First-principles data

compound	symmetry	case	method	result
WTa3Te8	P-6m2	at 8 GPa	optB88-vdW	near-Fermi-level density of states (DOS, window half-width ≈ 0.4 eV) 0.587 states/eV per atom
Ag8Al3Ga3	Pm	Pm order with 58% unlike pairs	r²SCAN	near-Fermi-level density of states (DOS, window half-width ≈ 0.4 eV) 0.273 states/eV per atom; configurational energy relative to the ordered Pm structure containing 67% unlike pairs 0.303 meV per atom